Simulation summary

compound; theory; remark; n-type SBH [eV]
I4/mmm TiAl3(112) on Pm-3m Sr3BiN(100); r²SCAN+rVV10 with HSE06 band edges; this method failed a lab check: a barrier's change between two metals on one substrate; 0.28